First-principles data

1. Pb5Se2Te3 [No. 12], In-on-Pb substitution (next to 6 Se), 1 out of 15: BEEF-vdW (remark: doubtful: it includes the strain energy of another functional's geometry) substitutional energy 0.70 eV
2. Nb13Ti3 [No. 38], Sc-on-Nb substitution (site 3 of 7), 1 out of 26: PET-OMat-S (machine-learned potential) substitutional energy 0.52 eV
3. Rh5Ru4 [No. 139], Ni-on-Rh substitution (next to 8 Rh and 4 Ru), 1 out of 15: r²SCAN+rVV10 substitutional energy 0.37 eV
4. V3BaO8 [No. 11], S-on-O substitution (site 3 of 6), 1 out of 32: DFT (LDA) (remark: doubtful: it includes the strain energy of another functional's geometry) substitutional energy 4.28 eV
5. CoRb5TeO2 [No. 123], Cs-on-Rb substitution (10-fold site), 1 out of 20: r²SCAN+rVV10 substitutional energy -0.05 eV
6. tribarium tungstate [No. 12], Se-on-O substitution (3-fold site), 1 out of 24: r²SCAN+D3(BJ)-ATM (remark: doubtful: it includes the strain energy of another functional's geometry) substitutional energy 2.65 eV
7. Ba3NiO4 [R-3c], Cr substituting for Ni, 1 in 4: WC (remark: doubtful: it includes the strain energy of another functional's geometry) substitutional energy -1.48 eV
8. BeCd4Te5 [Cm], S substituting for Te (next to 1 Be), 1 in 15: hybrid DFT (HSE06) (remark: doubtful: it includes the strain energy of another functional's geometry) substitutional energy -0.40 eV
9. SnPtRhSc [No. 119], Fe-on-Rh substitution, 1 out of 8: hybrid DFT (HSE06) substitutional energy 2.91 eV
10. MoCu3Se4 [P-43m], S substituting for Se, 1 in 16: hybrid DFT (HSE06) substitutional energy -0.17 eV
11. Bi5Sn2In5 [No. 12], Mg-on-Bi substitution (12-fold site), 1 out of 15: PET-OMAD-S (machine-learned potential) substitutional energy -0.10 eV
12. RhNb [No. 123], Mn-on-Nb substitution, 1 out of 16: DFT-PBEsol substitutional energy 0.36 eV